compound & space group & system & theory & remark & result \\
\hline
beta-Ga2O3 & C2/m & F on O's site next to interstitial H & DFT-HSE06 & - & binding energy (positive if they attract) (F_O(+1) + H_i(+1) → F_O–H_i(+2)) -0.34 eV; binding energy (positive if they attract) (F_O(+1) + H_i(+1) + 2 e⁻ → F_O–H_i(0)) 0.35 eV \\
GaN & - & Fe_Ga-Ge_Ga associate & DFT-r2SCAN & - & binding energy (positive if they attract) (Fe_Ga(0) + Ge_Ga(+1) → Fe_Ga–Ge_Ga(+1)) 0.02 eV; binding energy (positive if they attract) (Fe_Ga(-1) + Ge_Ga(+1) → Fe_Ga–Ge_Ga(0)) 0.55 eV \\
monoclinic HfO2 & P2_1/c, No. 14 & W_Hf-V_Hf associate & DFT-HSE06 & W_Hf–v_Hf can rearrange into a lower defect; v_Hf(-4) may not be converged & binding energy (positive if they attract) (W_Hf(+2) + v_Hf(-4) → W_Hf–v_Hf(-2)) 2.52 eV; binding energy (positive if they attract) (W_Hf(+1) + v_Hf(-4) → W_Hf–v_Hf(-3)) 1.37 eV \\
monoclinic ZrO2 & - & F_O-F_i associate & DFT-HSE06 & F_O–F_i(+2) can rearrange into a lower defect; F_O–F_i can rearrange into a lower defect; F_i(+1) can rearrange into a lower defect; F_i can rearrange into a lower defect & binding energy (positive if they attract) (Fermi level at the host's own trapped hole's level) -0.04 eV \\
quartz (SiO2) & P3_221, No. 154 & Hf_Si-P_Si associate & DFT-r2SCAN & - & binding energy (positive if they attract) (Hf_Si(0) + P_Si(+1) → Hf_Si–P_Si(+1)) 0.36 eV \\
ZrHfO4 & Pc, No. 7 & V_Zr-H_i associate, modeled as an ordered alloy & DFT-r2SCAN & v_Zr–H_i(-5) may not be converged; v_Zr can rearrange into a lower defect & binding energy (positive if they attract) (v_Zr(-4) + H_i(-1) → v_Zr–H_i(-5)) 0.15 eV \\
4H-SiC & - & S_C-F_i associate & DFT-r2SCAN & - & binding energy (positive if they attract) (S_C(+2) + F_i(+1) → S_C–F_i(+3)) -0.52 eV; binding energy (positive if they attract) (S_C(+2) + F_i(-1) → S_C–F_i(+1)) 1.22 eV; binding energy (positive if they attract) (S_C(+1) + F_i(-1) → S_C–F_i(0)) 0.91 eV; binding energy (positive if they attract) (S_C(0) + F_i(-1) → S_C–F_i(-1)) 0.57 eV \\
ZnO & - & Ag_Zn-Mg_Zn associate & DFT-HSE06 & - & binding energy (positive if they attract) (Fermi level at the valence band's top) 0.01 eV; binding energy (positive if they attract) (Fermi level at mid-gap) 0.03 eV; binding energy (positive if they attract) (Fermi level at the conduction band's bottom) 0.03 eV; binding energy (positive if they attract) (between neutral defects) 0.01 eV \\
ZnGaInO4 & P2/m, No. 10 & Sn_Ga-Sn_Ga associate, modeled as an ordered alloy & DFT-HSE06 & - & binding energy (positive if they attract) (Sn_Ga(+1) + Sn_Ga(+1) → Sn_Ga–Sn_Ga(+2)) -0.44 eV \\
Si & - & Zn_Si-Si_i associate & DFT-HSE06 & Zn_Si–Si_i(0) has rearranged away from the named sites & binding energy (positive if they attract) (Zn_Si(-2) + Si_i(+2) → Zn_Si–Si_i(0)) 3.53 eV \\
alpha-Al2O3 & R-3c, No. 167 & La_Al-V_Al associate & PBE0 & La_Al–v_Al(-3) may not be converged; La_Al–v_Al can rearrange into a lower defect; v_Al can rearrange into a lower defect & binding energy (positive if they attract) (La_Al(0) + v_Al(-3) → La_Al–v_Al(-3)) 0.76 eV \\